{"formula": "TiH2Se3", "sg": "No. 4", "case": "element: Se", "xc": "DFT-r2SCAN", "mean screening shift of Se 3d5/2 [eV]": 0.67}
{"formula": "InSiHSe4", "sg": "P2", "case": "element: Se", "xc": "DFT-r2SCAN", "mean screening shift of Se 3d5/2 [eV]": 0.72}
{"formula": "ordered SeBr1.5Cl1.5", "sg": "No. 2", "case": "element: Se", "xc": "DFT-r2SCAN", "mean screening shift of Se 3d5/2 [eV]": 0.34}